First-principles data

Sr3P14 (space group P21/c), Se on P's site, site 4e at 0.43 0.55 0.82 by HSE06 → (0/+) defect level above the top of the valence band 1.69 eV, (0/+) defect level below the bottom of the conduction band 0.85 eV, (-/0) defect level above the top of the valence band 1.79 eV, (-/0) defect level below the bottom of the conduction band 0.75 eV